monoclinic HfO$_{2}$, Sn-La pair (Sn$_\text{Hf}$–La$_\text{Hf}$), charge 0, spin 1/2, about C1 symmetry, nucleus: O with 1 O at 2.14 Å and 3 Hf at 2.16 to 2.18 Å, with the most spin; PBEsol on HSE06 geometries; isotropic ¹⁷O hyperfine constant A$_{iso}$: -42.1 MHz; axial component of the ¹⁷O hyperfine tensor, (A∥ − A$_{iso}$)/2: -76.7 MHz; ¹⁷O quadrupole coupling constant: -6.80 MHz; net spin within the atom's Voronoi cell: 0.484 electrons